Simulation summary

| formula | space group | functional | result |
|---|---|---|---|
| C20H15OPS2 | P-1, triclinic | r2SCAN+rVV10 | mean Bader charge (C) -0.17 e; mean Bader charge (H) 0.08 e; mean Bader charge (P) 3.25 e; mean Bader charge (O) -1.52 e; mean Bader charge (S) 0.26 e |
| Sr2AlSbS5 | Cmc21 | r²SCAN | mean Bader charge (Sr) 1.56 e; mean Bader charge (Al) 2.33 e; mean Bader charge (Sb) 1.28 e; mean Bader charge (S) -1.34 e |
| C18H13BF2N2O3 | P-1, triclinic | r2SCAN+rVV10 | mean Bader charge (C) 0.26 e; mean Bader charge (H) 0.09 e; mean Bader charge (B) 2.43 e; mean Bader charge (O) -1.16 e; mean Bader charge (N) -1.52 e; mean Bader charge (F) -0.86 e |
| Cr3Pd2 | C2/m | r²SCAN | mean Bader charge (Cr) 0.40 e; mean Bader charge (Pd) -0.60 e |
| AsBaN | P-6m2, hexagonal | r2SCAN+rVV10 | mean Bader charge (Ba) 1.37 e; mean Bader charge (As) -1.03 e; mean Bader charge (N) -0.33 e |
| LaOPRh | P4/nmm, tetragonal | r²SCAN | mean Bader charge (La) 2.01 e; mean Bader charge (Rh) -0.21 e; mean Bader charge (P) -0.45 e; mean Bader charge (O) -1.34 e |
| Ge2RhYZn | I-4m2, tetragonal | r²SCAN | mean Bader charge (Y) 1.69 e; mean Bader charge (Rh) -0.79 e; mean Bader charge (Zn) 0.31 e; mean Bader charge (Ge) -0.61 e |
| P2Pd7Sn | I4/mmm, tetragonal | r²SCAN | mean Bader charge (Pd) -0.12 e; mean Bader charge (Sn) 0.80 e; mean Bader charge (P) 0.01 e |